First-principles data

formula; symmetry; system; functional; remark; result
ordered Zr0.5Ti2.5GaC; #38; -; SevenNet-l3i5 (machine-learned potential); -; B0 117 GPa
Rh2Pd; #164; -; LDA; -; density of states N(E) averaged over approximately EF ± 0.4 eV 1.603 states/eV per atom
Au7AgIn2Sn2; #12; Bi_Sn, 1-in-4 replacement; HSE12; doubtful; density of states N(E) averaged over approximately EF ± 0.4 eV 0.272 states/eV per atom
VAl4O7; #63; Ta_V, 1-in-4 replacement; r2SCAN+D3(BJ); -; "total magnetic moment per cell 6 μB; max. atomic spin moment ms 2.415 μB"